r²SCAN+rVV10 run on HBr adsorbed on bare zinc-blende ZnS(110), coverage 0.82 per nm², intact (remark: at best metastable, as a reacted form is lower in r2SCAN+rVV10) finished: shortest Br_ads–Zn_surf bond distance = 2.79 Å, largest adsorption-induced change in Br-H bond length = 0.008 Å